First-principles data

KYC4 (C2/m), (010) surface, 9.7 Å film by DFT-PBE => average nearest-neighbour interatomic distance 1.749 angstrom, film thickness (nucleus to nucleus) 8.508 angstrom, minimum atomic pair distance r_min 1.261 angstrom
BaHgO2 (R-3m, rhombohedral), (11-20) surface plane, film 6.3 angstroms in thickness by MACE-MPA-0+D3(BJ) (machine-learned potential) => surface energy σ 0.57 J m⁻²
Mg3ZnO4 (Pm-3m, cubic), neutral vacancy on the Zn sublattice, 32 atoms per supercell by revTPSS (remark: doubtful) => total spin moment per cell 2 μ_B
CaAlSi, film, in (11-20) orientation,, thickness: approx. 10 Å, indexing: ordered cell, substitution: Ba for outermost Ca by DFT (r2SCAN) => density of states N(E) averaged over approximately E_F ± 0.2 eV 0.384 states/eV per atom
Ga3AsSb2 (P3m1, trigonal) by DFT-PBE (remark: doubtful) => density of states N(E) averaged over approximately E_F ± 0.2 eV 0.035 states/eV per atom
alpha-BiB3O6, Sn atom occupying a B lattice site (3-fold site), 1 out of 12 by r2SCAN+rVV10 (remark: doubtful: it includes the strain energy of another functional's geometry) => ΔE_sub 4.81 eV
Ga3As2Sb (P3m1, trigonal), Se atom occupying an As lattice site (site 1 of 2), 1 out of 8 by DFT-PBEsol => cell parameter a 4.163 angstrom, lattice parameter c 10.10 angstrom, ⟨d⟩ from the doped site to its 4 NNs 2.599 angstrom, relative variation of the volume per atom 1.581 %
rock salt ScN (Fm-3m, cubic), (001) surface plane, film 8.9 angstroms in thickness by PW91 (remark: doubtful: it includes the strain energy of another functional's geometry) => surface energy σ 1.14 J m⁻²
MgZnO2 (P3m1, trigonal), (11-20) surface plane, film 4.9 angstroms in thickness by PBE+D3(BJ) => CBM depth below vacuum 3.41 eV
β-Hg, (100) surface plane, film 13.3 angstroms in thickness by DFT-PBEsol => density of states N(E) averaged over approximately E_F ± 0.2 eV 0.197 states/eV per atom
D022 VAl3, neutral N interstitial, V-rich case, periodic cell with 36 atoms by DFT (r2SCAN) (remark: doubtful: it includes the strain energy of another functional's geometry) => ΔE_f 0.23 eV
K2Y2SO3 (Pm, monoclinic) by DFT-PBEsol => static dielectric constant ε_0 18.7
LaBi2O4Cl (P4/mmm, tetragonal), neutral native Cl interstitial, 32 atoms per supercell by LAK (remark: doubtful) => total spin moment per cell 0.926 μ_B
Sn2Si3C2Ge3 (Cm, monoclinic), neutral Ge-on-Sn antisite defect (4-fold site), supercell size: 30 atoms, reference: pure elements by DFT-PBE (remark: doubtful: it includes the strain energy of another functional's geometry) => ΔE_f -1.08 eV
rock salt LiCl (Fm-3m, cubic), (110) surface plane, film 14.3 angstroms in thickness by DFT (r2SCAN) => IP 7.05 eV
PtPBr (P3m1, trigonal), 2D slab, 2 layers thick by PBE+D3(BJ) (remark: doubtful) => IP 5.41 eV
AlPS4 (P-42c, tetragonal), Zn atom occupying an Al lattice site, 1 out of 4 by r2SCANh (remark: doubtful: the moment doesn't fit the electron count, so bands are partly filled on this k-mesh) => calculated widest band gap in the vicinity of the Fermi level 2.973 eV, calculated energy of the lowest unoccupied state relative to the highest occupied state 0.000 eV, total spin moment per cell 0.748 μ_B, max. atomic spin moment m_s 0.070 μ_B
MoReSe4 (Cm, monoclinic) by rev-vdW-DF2 => cell parameter a 13.23 angstrom, b-axis lattice constant 3.255 angstrom, lattice parameter c 5.730 angstrom, volumetric mass density 8.143 g/cm^3, average nearest-neighbour interatomic distance 2.523 angstrom, angle β between the conventional lattice vectors a and c 98.69 deg
BiSbSeTe2 (Cm, monoclinic) by PBE+D3(BJ) => cell parameter a 7.352 angstrom, b-axis lattice constant 4.243 angstrom, lattice parameter c 19.77 angstrom
Sr2AuC (Cmcm, orthorhombic), (001) surface plane, film 12.5 angstroms in thickness by DFT-PBEsol => surface energy σ 0.57 J m⁻²
Pt (Fm-3m), neutral Pt vacancy, 27-atom cell by RPBE => density of states N(E) averaged over approximately E_F ± 0.4 eV 1.420 states/eV per atom
FeSi, (001) film, about 9 Å thick, with Pd for the outermost Fe by revPBE (remark: doubtful) => CBM depth below vacuum 4.32 eV
PtMo3Se8 (Pmm2, orthorhombic), neutral vacancy on the Mo sublattice (site 2 of 3), 24 atoms per supercell by rVV10 => density of states N(E) averaged over approximately E_F ± 0.4 eV 0.320 states/eV per atom
LaYO3 (P3m1, trigonal), (11-20) surface plane, film 7.6 angstroms in thickness by DFT-PBE => average nearest-neighbour interatomic distance 2.224 angstrom, film thickness (nucleus to nucleus) 5.989 angstrom, minimum atomic pair distance r_min 2.155 angstrom